Simulation summary

Within r2SCAN, Mn₂Co₂GeSi (Pmc2₁) is found to have a max. atomic moment of 3.50 Bohr magnetons, a net magnetization of 1.24 T, an absolute spin polarisation at the Fermi level of 70 % and an energy gain of the FM state over the most stable alternative spin configuration of 24 meV per magnetic atom.